First-principles data

According to r2SCAN+rVV10, MoF6* on rutile SnO2(110) fluorinated with 4.7 on-top and 4.7 bridging F per nm² (coverage 0.78 per nm², intact) has a shortest adsorbate-surface Mo(ads)···F(surf) contact (non-bonded) of 3.42 Å and a largest Δr(Mo–F) upon adsorption of 0.011 Å.